Computed values

transition-state theory on rev-vdW-DF2//r2SCAN+rVV10 run on (111) surface of silicon with one H atop every top-layer Si atom, etch step (*Si)3SiF + HF(g) + H2O(g) → (*Si)2SiF2 + *SiH + H2O(g) (HF breaking the Si-Si back bond, with H2O as the proton's relay), 1.15 nm² cell (remark: r2SCAN+rVV10 missed its lab check on barriers; a lower path may exist; other bonds change too) finished: log10 of the rate constant of crossing the barrier in s⁻¹ (from the adsorbed state, 25 °C) = -17.5, log10 of the rate constant of crossing the barrier in s⁻¹ (from the adsorbed state, 250 °C) = -5.3, log10 of the rate constant of crossing the barrier in s⁻¹ (from the adsorbed state, 600 °C) = 1.3
r2SCAN run on amorphous InGaZnO4, Ga atom (bonded to 4 O; 3.12 Å from the defect) at an O vacancy holding two H (charge 0; as two H on metals; the missing O was bonded to 3 In and 1 Zn; nearest metals Zn at 1.9 Å, In at 2.2 Å, In at 2.2 Å, In at 2.3 Å and Zn at 3.0 Å) (remark: such values missed their lab check; a learned potential made the glass) finished: quadrupole coupling C_Q of ⁷¹Ga = 9.2 MHz, field-gradient asymmetry η = 0.41
ωB97M(2)//PBE0-D3(BJ) run on gas-phase reaction SbH2(iBu) → SbH3 + Me2C=CH2 (remark: not checked against measurements) finished: activation enthalpy at 298 K (one step) = 248.2 kJ/mol
ωB97M-V/C-PCM//B3LYP-D4 run on the aqueous cleavage of the Si-N bond of Si(NHSiH3)F2-NHSiH3 (a cluster model of silicon nitride) by water (helped by H3PO4), 3 further explicit waters, etchant at 1 mol/L, associative path (remark: this method missed its lab check; the change with temperature is unreliable; ωB97M-V's Si-N barriers are far below those from measured etch rates) finished: log10 of the Eyring rate per bond in s⁻¹ (80 °C, 1 mol/L of etchant) = 1.9, log10 of the Eyring rate per bond in s⁻¹ (160 °C, 1 mol/L of etchant) = 3.0
ωB97M-V//ωB97X-D3(BJ) run on gaseous WCl2Br2, name: dibromodichlorotungsten finished: ground-state spin multiplicity = 3
RPBE//rev-vdW-DF2 run on the reaction NO* → N* + O* on Ir(111) (remark: not checked against measurements) finished: reaction energy (each species adsorbed separately) = -0.79 eV
PBEsol ΔSCF on r2SCAN+rVV10 geometries run on amorphous Si3N4 with 4.3 NH2 and 4.3 NH per nm², surface N atom (bonded to 2 H and 2 Si; donating an H bond to Cl; 1.0 Å below the adsorbate-free surface's top heavy atom) beside reacted HCl (split into Cl (with no bond to the surface) and H (on N)), coverage 0.86 per nm² (remark: its lab check passed, but had no case like this; one small patch, and a learned potential made the glass; the surface is metastable, as it has a lower form; other products may be lower) finished: core-level N 1s binding energy (from the vacuum level of the adsorbate-free surface, calibrated to one measured line) = 403.36 eV, core-level N 1s binding-energy shift (relative to the substrate's own line) = 2.19 eV
scalar-relativistic CCSD(T) run on an isolated pair of neutral Ca and Re atoms, lowest electronic state found, head-on collision, by centre-of-mass energy (remark: not checked against measurements) finished: distance of closest approach (at 300 eV) = 0.846 Å